Computed values

With r2SCAN+rVV10, we obtain for the etch step (*O)3Ti(OH) + HF(g) + H2O(g) → (*O)3TiF + H2O(g) + H2O(g) (HF replacing OH, with H2O as the proton's relay; Ti in place of the reacting Si atom) on α-cristobalite SiO₂(101) at a single-silanol coverage of 4.9 groups/nm² (cell area 1.63 nm²) (remark: the saddle covers only a later part of the step; so low a frequency is only rough) a TS imag. freq. (lower limit) of 90 cm-1.

Calculations on the etch step (*Si)2(*SiH)Si(OH) + H2O(g) + H2O(g) → (*Si)2Si(OH)2 + *SiH2 + H2O(g) (H2O breaking the Si-Si dimer bond, with a second H2O as the proton's relay) on Si(100)-(2×1), with one H on each dimer atom (1.18 nm² cell) with r2SCAN+rVV10 yield a lower-bound estimate of the imaginary harmonic frequency at the transition state of 166 cm-1.